First-principles data

r2SCAN+rVV10 shifted to the HSE06 gap gives Cs3Rb2NpS6 (C2/m) a refractive index at long wavelengths of 2.16, an electronic permittivity of 4.67, a refractive index at 589 nm of 2.58, a birefringence at long wavelengths of 0.048, a birefringence at 589 nm of 0.136 and an onset of direct absorption at 1 per μm of 2.31 eV.

r2SCAN shifted to the HSE06 gap gives KScSeS (R3m) a refractive index at long wavelengths of 2.31, an electronic permittivity of 5.35, a refractive index at 589 nm of 2.47, a birefringence at long wavelengths of 0.163, a birefringence at 589 nm of 0.235 and an onset of direct absorption at 1 per μm of 3.28 eV.

r2SCAN shifted to the HSE06 gap predicts that AcSnF7 (P2_1) has a refractive index at long wavelengths of 1.44, an electronic permittivity of 2.07, a refractive index at 589 nm of 1.45, a birefringence at long wavelengths of 0.008, a birefringence at 589 nm of 0.008 and a Abbe number of 90.

r2SCAN+rVV10 shifted to the HSE06 gap predicts that C12H7N3OS (Cc) has a refractive index at long wavelengths of 1.85, an electronic permittivity of 3.42, a refractive index at 589 nm of 1.92, a birefringence at long wavelengths of 0.241, a birefringence at 589 nm of 0.274 and a Abbe number of 16.

r2SCAN+rVV10 shifted to the HSE06 gap predicts that alpha-ZnC2O4·2H2O has a refractive index at long wavelengths of 1.61, an electronic permittivity of 2.59, a refractive index at 589 nm of 1.62, a birefringence at long wavelengths of 0.253, a birefringence at 589 nm of 0.269 and a Abbe number of 57.

r2SCAN+rVV10 shifted to the HSE06 gap predicts that C4H8Cl2N8Zn (P-1) has a refractive index at long wavelengths of 1.71, an electronic permittivity of 2.91, a refractive index at 589 nm of 1.74, a birefringence at long wavelengths of 0.294, a birefringence at 589 nm of 0.320 and a Abbe number of 35.

r2SCAN shifted to the HSE06 gap gives KSbO(OH)4 (P-1) a refractive index at long wavelengths of 1.62, an electronic permittivity of 2.64, a refractive index at 589 nm of 1.64, a birefringence at long wavelengths of 0.022, a birefringence at 589 nm of 0.023 and a Abbe number of 57.

r2SCAN shifted to the HSE06 gap predicts that SrCuF4 (I4/mcm) has a refractive index at long wavelengths of 1.47, an electronic permittivity of 2.17, a refractive index at 589 nm of 1.48, a birefringence at long wavelengths of 0.019, a birefringence at 589 nm of 0.021 and a Abbe number of 86.